First-principles data

r²SCAN+rVV10 predicts that KBF4 in F-43m has a frequency of the softest optical mode at the Brillouin-zone center of -85 1/cm and an ω_max(Γ) with LO–TO splitting of 1160 1/cm.
r²SCAN+rVV10 predicts that CsCu2ICl2 in P21/m has a frequency of the softest optical mode at the Brillouin-zone center of 36 1/cm and an ω_max(Γ) with LO–TO splitting of 245 1/cm.
r²SCAN+rVV10 predicts that digallium pentatelluride in I4/m has a frequency of the softest optical mode at the Brillouin-zone center of 67 1/cm and an ω_max(Γ) with LO–TO splitting of 235 1/cm.
r²SCAN+rVV10 predicts that Cs2GeBrCl3 in Aem2 has a frequency of the softest optical mode at the Brillouin-zone center of 28 1/cm and an ω_max(Γ) with LO–TO splitting of 261 1/cm.
r²SCAN+rVV10 predicts that K2MoO3Se in C2/m has a frequency of the softest optical mode at the Brillouin-zone center of 60 1/cm and an ω_max(Γ) with LO–TO splitting of 925 1/cm.
r²SCAN+rVV10 gives CuBe2AlTe4 in I-4 a frequency of the softest optical mode at the Brillouin-zone center of 75 1/cm and an ω_max(Γ) with LO–TO splitting of 483 1/cm.
r²SCAN+rVV10 predicts that NaAuTe in Pnma has a frequency of the softest optical mode at the Brillouin-zone center of 24 1/cm and an ω_max(Γ) with LO–TO splitting of 196 1/cm.
r²SCAN+rVV10 gives KLi2BAs2 in I4/mmm a frequency of the softest optical mode at the Brillouin-zone center of 69 1/cm and an ω_max(Γ) with LO–TO splitting of 1077 1/cm.
r²SCAN+rVV10 gives YCuS2 in Pnma a frequency of the softest optical mode at the Brillouin-zone center of 37 1/cm and an ω_max(Γ) with LO–TO splitting of 381 1/cm.
r²SCAN+rVV10 predicts that K4BeP2 in R-3m has a frequency of the softest optical mode at the Brillouin-zone center of 55 1/cm and an ω_max(Γ) with LO–TO splitting of 901 1/cm.
r²SCAN+rVV10 predicts that Na2SiAs2 in Ibam has a frequency of the softest optical mode at the Brillouin-zone center of 74 1/cm and an ω_max(Γ) with LO–TO splitting of 429 1/cm.
r²SCAN+rVV10 predicts that sodium tin bromide in P31c has a frequency of the softest optical mode at the Brillouin-zone center of 24 1/cm, an ω_max(Γ) with LO–TO splitting of 199 1/cm and a mean wavenumber of the polar vibrational modes of 34 1/cm.